Computed values

HSE predicts that the (010) surface of Be2ZnTe3 (Cc) (18.3 Å film) has a calculated energy band gap of 2.52 eV. r²SCAN gives a (010) slab of Ca<sub>3</sub>Sc<sub>2</sub>HfAs<sub>6</sub> (calcium scandium hafnium arsenide) (C2/m) (t<sub>film</sub> = 17.7 Å) an E<sub>vac</sub> − E<sub>F</sub> of 4.23 eV.